Calculated properties

## Al4P2AsSb [No. 38]
PBE results
ΔE_f: -0.43 eV/atom

## CaCdSi2O6 [No. 15]
PBEsol results
ΔE_f: -2.62 eV/atom

## ScTaO4 [C2/c]
RPBE results
remark: doubtful: it includes the strain energy of another functional's geometry
ΔE_f: -2.92 eV/atom

## TiSn2S3Se3 [No. 156]
PBE+D3(BJ) results
ΔE_f: -0.68 eV/atom

## Zr2GeSiO8 [P3m1]
PBEsol results
ΔE_f: -2.63 eV/atom

## Ta2WN3 [No. 189]
MS2 results
remark: doubtful: it includes the strain energy of another functional's geometry
ΔE_f: -0.85 eV/atom

## Mg2GeSiO6 [No. 146]
PBE results
ΔE_f: -2.38 eV/atom

## VSnS4 [No. 65]
PBE results
remark: doubtful: it includes the strain energy of another functional's geometry
ΔE_f: -0.42 eV/atom

## ZrWGeSi3 [Amm2]
PET-OMAD-S (machine-learned potential) results
ΔE_f: -0.36 eV/atom

## NiAgCu2 [R3m]
MACE-MPA-0 (machine-learned potential) results
ΔE_f: 0.15 eV/atom

## stishovite (SiO2)
PBE results
ΔE_f: -2.60 eV/atom
experimental value: formation enthalpy -874.4 kJ/mol (stishovite, 298 K)

## IrCuAl2 [No. 99]
PET-OMat-S (machine-learned potential) results
ΔE_f: -0.43 eV/atom

## ordered Hf0.5Zr0.5Cl4 [No. 3]
LDA results
remark: doubtful: it includes the strain energy of another functional's geometry
ΔE_f: -2.02 eV/atom

## Na2ZnV2O7 [P-421m]
PBE+U results
ΔE_f: -2.27 eV/atom

## TiTaMo2 [No. 123]
PBE results
ΔE_f: -0.10 eV/atom

## ordered AlP0.75Sb0.25 [No. 160]
PET-OMAD-S (machine-learned potential) results
ΔE_f: -0.41 eV/atom

## ScTaSe2Te2, sheet
PBE results
ΔE_f: -0.86 eV/atom

## TiHfCN [P4/mmm]
PBE results
ΔE_f: -1.36 eV/atom

## SnCdS2 [No. 123]
PET-OMAD-S (machine-learned potential) results
ΔE_f: -0.49 eV/atom

## AuInSe2 [No. 140]
PBEsol results
remark: doubtful: it includes the strain energy of another functional's geometry
ΔE_f: 0.04 eV/atom

## Sc2YAlN4 [No. 8]
PET-OMat-S (machine-learned potential) results
ΔE_f: -1.61 eV/atom

## ordered Hf1.5Ti1.5C2 [No. 156]
PBE results
remark: doubtful: it includes the strain energy of another functional's geometry
ΔE_f: -0.73 eV/atom

## AsInS2Te [No. 44]
PBE results
ΔE_f: -0.11 eV/atom

## SnPb2CGe2 [No. 156]
vdW-DF-C09 results
ΔE_f: 0.74 eV/atom